DFT results

[LDA] silicon carbide (SiC) (P3m1), +3% (11-20) biaxial strain: strain energy per atom = 31.16 meV per atom, average in-plane stress (tensile positive) = 15.62 GPa
[r2SCAN] Ta4N3 (I4/mmm): V/N = 12 Å³ per atom
[HSE06] ordered LaAl0.5Ga0.5 (Amm2): heat of formation = -0.6 eV atom⁻¹
[rSCAN] L10 IrTa: heat of formation = -0.6 eV atom⁻¹